Calculated properties

[one-shot HSE06 on r2SCAN+rVV10 orbitals and geometries] a free-standing (010) film of 6 cation layers cut from monoclinic (P21/c) ZrO2, with 2 × (O replaced by NH) on each face per 27 Å² cell (remark: not checked against measurements): surface energy (mean of both faces, relative to the crystal and free NH3 and H2O at 0 K) = 2.51 J/m2, energy relative to the bulk monoclinic (P21/c) phase and free NH3 and H2O at 0 K = 700.4 meV per cation, energy change from the bare film (per O replaced by NH, taking up NH3 and giving off H2O, negative if favorable) = 1.018 eV
[PBEsol on r2SCAN+rVV10 geometries] free-standing (-111) slab of monoclinic (P21/c) HfO2 with 2 cation layers, 44 Å² surface cell, 4 H2O added to each of the top and bottom faces (remark: the same calculation in r2SCAN+rVV10 missed its lab check): surface energy (mean of both faces, relative to the crystal and free H2O at 0 K) = -0.51 J/m2, energy change from the bare film (per H2O taken up, negative if favorable) = -1.129 eV
[PBEsol on r2SCAN+rVV10 geometries] freestanding Hf0.5Zr0.5O2 membrane with (101) faces and 5 cation layers, derived from the tetragonal P42/nmc polymorph, indexed on a 3.6 × 3.6 × 5.2 Å cell, Hf and Zr in alternate planes, in-plane lattice relaxed, with areas as cut, bare (remark: not checked against measurements): surface energy (mean of both faces) = 1.05 J/m2, energy relative to the bulk monoclinic (P21/c) phase = 402.3 meV per cation, energy of the crystal that it was cut from relative to the bulk monoclinic (P21/c) phase = 106.6 meV per cation, magnitude of the difference between its faces' vacuum levels = 0.13 eV